## TlBaCaY(C₂O₄)₄·8H₂O (space group I-4)
r2SCAN+rVV10 results
formation energy: -1.50 eV per atom